When Rh_5/m-WO₃(001) (clean surface) (most favorable stacked or standing-up configuration) is calculated with r²SCAN+rVV10 (remark: the program warned about an electronic state), the shortest intracluster Rh–Rh distance is 2.36 Å, the nearest-neighbour distance to surface O is 2.03 Å, the q_B(cluster) is 1.46 e, the Hirshfeld net spin population N↑ − N↓ of the cluster is 1.0 μB and the cluster/support interaction energy with the isolated cluster kept at its adsorbed geometry (positive for attraction) is 6.44 eV.